DFT results

crystal  space group  case  measured  functional  calculated energy gap [eV]
ordered WSi0.75Ge0.25  C2/m  -  -  optB86b-vdW  0.00
ScInTe3  Cmc21  -  -  HSE06+D3(BJ)  1.00
HOF  P212121  at 4 GPa  -  HSE06+D3  6.44
Zr3ScCd4  I4mm  -  -  HISS+SOC  0.00
LuInS2  P63/mmc  using the ScInS2 cell parameters  -  mBEEF  0.83
TiGaN2  R3m  -  -  r2SCAN  0.00
Ca3STe2  P-3m1  -  -  PBEsol  1.21
Ga4AlSb5  Imm2  +2.25% shear strain between [001] and [010]  Al0.2Ga0.8Sb (alloy, F-43m): band gap = 0.94 eV (300 K, cast ingot, p-type 8.6e17 to 2.8e18 cm-3, optical)  MN15-L  0.76
K2AlInO4  P2/m  -  -  GW (G₀W₀@HSE06)  5.32
Mo2WRu3Ni6  C2/m  under biaxial strain of -3.6% in the (001) plane, other dimensions fixed  -  HSE06  0.00
TiVSi  P4/nmm  under uniaxial strain of +2% in the [100] direction, other dimensions fixed  -  HSEsol  0.00
TaWMo2S8  P3m1  on the lattice of TaWV2S8  -  r²SCAN+D3(BJ)  0.00